At the r2SCAN+rVV10 level, ZrSn2F8 (space group #12) shows an electron mass (at 29° from [101]) of 5.6 m_e, an electron mass (along b) of 6.2 m_e and an electron mass (at 22° from [10−1]) of 9.8 m_e.